SOGGA11 predicts that calcium-site strontium (SrCa) in monoclinic Cu<sub>4</sub>YCa<sub>2</sub>Ge<sub>4</sub> in C2/m (1 out of 6) (remark: doubtful: it includes the strain energy of another functional's geometry) has a substitution energy of 0.56 eV.
MACE-MPA-0 (machine-learned potential) gives sulfur-site bromine (BrS) in monoclinic HgAg<sub>2</sub>SiSSe<sub>3</sub> in Cm (1 out of 4) a substitution energy of -0.15 eV.
GGA-PBEsol predicts that aluminum-site indium (InAl) in orthorhombic AlTa<sub>5</sub>Si<sub>2</sub> in Fmmm (1 out of 4) has a substitution energy of 1.20 eV.
r²SCAN+SOC gives C substituting for B (site 2 of 2) in TaNb2AlB8 in P6/mmm (1 in 32) a substitution energy of 1.93 eV.
r²SCAN gives Te substituting for As (next to 1 Al and 3 Ga) in Ga5Al3As8 in P-4m2 (1 in 32) (remark: doubtful) a substitution energy of 1.13 eV.
r²SCAN+D3(BJ)+SOC predicts that aluminum-site silicon (SiAl) in orthorhombic AlIn<sub>2</sub>Sc<sub>5</sub> in Fmmm (1 out of 4) (remark: doubtful: it includes the strain energy of another functional's geometry) has a substitution energy of -0.36 eV.
HSE06 predicts that platinum-site calcium (CaPt) (4-fold site) in trigonal diplatinum silicide in P31m (1 out of 18) has a substitution energy of 1.17 eV.
r²SCAN predicts that As substituting for Se in Ag3TeSe3Br in R3m (1 in 12) has a substitution energy of 0.98 eV.
vdW-DF-cx predicts that Nb substituting for W in D019 WCo3 in P63/mmc (1 in 6) (remark: doubtful: it includes the strain energy of another functional's geometry) has a substitution energy of -0.50 eV.
PET-OMat-S (machine-learned potential) gives tantalum-site zirconium (ZrTa) in cubic Fe<sub>4</sub>TaSc in F-43m (1 out of 4) a substitution energy of -0.46 eV.
LDA gives indium-site mercury (HgIn) (site 1 of 2) in trigonal AlGaInSb<sub>3</sub> in P3m1 (1 out of 6) (remark: doubtful: it includes the strain energy of another functional's geometry) a substitution energy of 0.64 eV.
GGA-PBEsol gives Mn substituting for Hf (site 1 of 3) in HfTaC2 in P3m1 (1 in 9) (remark: doubtful: the cell isn't fully relaxed) a substitution energy of 3.76 eV.